HSE06 run on Rb3TaPoSe3 [R3m] finished: computed band-gap energy = 2.77 eV